Simulation summary

amorphous InGaZnO4, O atom (neighbours Ga at 1.83 Å (which has 4 O), Zn at 1.93 Å (4 O), Zn at 1.98 Å (5 O); 3.64 Å from the defect) at an O vacancy holding one H (charge -1; as H on metal; the missing O was bonded to 1 In, 1 Ga and 1 Zn; nearest metals Ga at 1.4 Å, In at 1.7 Å, Zn at 2.2 Å, Zn at 3.3 Å and In at 3.5 Å) by r2SCAN ΔSCF (remark: not checked against measurements; a learned potential made the glass; metals trap two of the electrons, and in HSE06 such forms are almost never as stable as charge +1; without the cell's charged background, about 0.2 eV higher per unit of positive charge) => EB(O 1s) − ⟨EB(O 1s, defect-free film)⟩ -0.21 eV